crystal; system; theory; remark; result
reaction [WO(OH)3(H2O)2] + C2H2O4 ⇌ [WO(C2O4)(OH)(H2O)2] + 2 H2O in aqueous solution; ligand, in any protonation state: oxalate; r2SCAN-D4/SMD//B3LYP-D4 with 12 explicit outer waters; not checked against measurements, and ωB97M-V/SMD's mean absolute error on binding constants is 2.5 log units; log10 of the equilibrium constant at 25 °C 5.2
the aqueous equilibrium [TaO(OH)4(H2O)]⁻ + C2H6O2 ⇌ [Ta(C2H4O2)(OH)4]⁻ + 2 H2O; ligand, in any protonation state: ethylene glycol; ωB97M-V/SMD//B3LYP-D4 with no outer waters; not checked against measurements, and ωB97M-V/SMD's mean absolute error on binding constants is 9.3 log units; "log10 of the equilibrium constant at 25 °C 4.6; standard Gibbs energy of reaction at 25 °C -26.0 kJ/mol"
the aqueous equilibrium [Hf(OH)6]²⁻ + C6H6O ⇌ [Hf(C6H5O)(OH)5]²⁻ + H2O; ligand, in any protonation state: phenolate; DLPNO-CCSD(T)/CBS//B3LYP-D4 plus ωB97M-V/SMD solvation with no outer waters; not checked against measurements, and ωB97M-V/SMD's mean absolute error on binding constants is 9.3 log units; log10 of the equilibrium constant at 25 °C 2.9
formation of [TaO(C6H4NO2)(OH)3]⁻ and 2 H2O from [TaO(OH)4(H2O)]⁻ and C6H5NO2 in water; ligand, in any protonation state: picolinate; LC-ωPBE-D3(BJ)/SMD//B3LYP-D4 with no outer waters; not checked against measurements, and ωB97M-V/SMD's mean absolute error on binding constants is 9.3 log units; log10 of the equilibrium constant at 25 °C 9.4
aqueous speciation reaction [TeO(OH)2(H2O)] + C2H2O4 = [Te(C2HO4)(OH)3] + H2O; ligand, in any protonation state: oxalate; r2SCAN-D4/SMD//B3LYP-D4 with no outer waters; not checked against measurements, and ωB97M-V/SMD's mean absolute error on binding constants is 9.3 log units; log10 of the equilibrium constant at 25 °C 5.8
the aqueous equilibrium [TeO(C2H3O2)(OH)4]⁻ + C2H4O2 ⇌ [TeO(C2H3O2)2(OH)3]⁻ + H2O; ligand, in any protonation state: acetate; PBE0-D3(BJ)/SMD//B3LYP-D4 with 12 explicit outer waters; not checked against measurements, and ωB97M-V/SMD's mean absolute error on binding constants is 2.5 log units; log10 of the equilibrium constant at 25 °C -4.0
formation of [MoOF(OH)3(H2O)]⁻ from [MoO(OH)4]⁻ and HF in water; -; PBE0-D3(BJ)/SMD//B3LYP-D4 with no outer waters; not checked against measurements, and ωB97M-V/SMD's mean absolute error on binding constants is 9.3 log units; log10 of the equilibrium constant at 25 °C 4.4
addition of neutral NH2OH to [MoO(OH)3(H2O)] yielding [MoO(NH2OH)(OH)3(H2O)] in aqueous medium; ligand, in any protonation state: hydroxylamine; PBE0-D3(BJ)/SMD//B3LYP-D4 with 12 explicit outer waters; not checked against measurements, and ωB97M-V/SMD's mean absolute error on binding constants is 2.5 log units; log10 of the equilibrium constant at 25 °C 3.9
aqueous complexation reaction [Hf(OH)6]²⁻ + C2H4O3 = [Hf(C2H2O3)(OH)4]²⁻ + 2 H2O; ligand, in any protonation state: glycolate; LC-ωPBE-D3(BJ)/SMD//B3LYP-D4 with no outer waters; not checked against measurements, and ωB97M-V/SMD's mean absolute error on binding constants is 9.3 log units; log10 of the equilibrium constant at 25 °C 15.0
reaction [RuO(OH)4] + C6H8O7 ⇌ [RuO2(C6H6O7)(H2O)] + 2 H2O in aqueous solution; ligand, in any protonation state: citrate; r2SCAN-D4/SMD//B3LYP-D4 with 12 explicit outer waters; "not checked against measurements, and ωB97M-V/SMD's mean absolute error on binding constants is 2.5 log units; a structure keeps a stray imaginary mode"; log10 of the equilibrium constant at 25 °C 6.2
formation of [TeO2(C2H4NO2)2(OH)]⁻ and 2 H2O from [TeO(C2H4NO2)(OH)4]⁻ and C2H5NO2 in water; ligand, in any protonation state: glycinate; ωB97M-V/SMD//B3LYP-D4 with 12 explicit outer waters plus a DLPNO-CCSD(T) correction found without them; not checked against measurements, and ωB97M-V/SMD's mean absolute error on binding constants is 2.5 log units; log10 of the equilibrium constant at 25 °C -5.9
aqueous-phase conversion of [WO3(OH)]⁻ to [WO2(C2H2O3)(OH)]⁻ by C2H4O3 with release of H2O; ligand, in any protonation state: glycolate; PBE0-D3(BJ)/SMD//B3LYP-D4 with no outer waters; not checked against measurements, and ωB97M-V/SMD's mean absolute error on binding constants is 9.3 log units; log10 of the equilibrium constant at 25 °C 5.9